Calculated properties

crystal & case & theory & remark & result \\
\hline
gas-phase reaction ZnH2 → ZnH + H & - & PBE0-D3(BJ) & - & length of the Zn-H bond to the dissociating ligand before dissociation 1.527 angstrom; total Wiberg-Mayer bond order to the leaving ligand 0.51; k$_{rel}$ (relaxed force constant) of the bond undergoing dissociation 222 N/m; Bader charge of the leaving ligand in the reactant -0.37 e; D$_e$ (frozen fragment geometries) 333 kJ/mol \\
non-crystalline InGaZnO$_4$ formed by cooling at 3 kelvin per picosecond & Ga atom (bonded to 4 O at 1.82 to 1.86 Å), defect-free, quenched sample 5 & LAK on r2SCAN geometries & such values missed their lab check; a learned potential made the glass & C_Q(⁷¹Ga) 5.8 MHz \\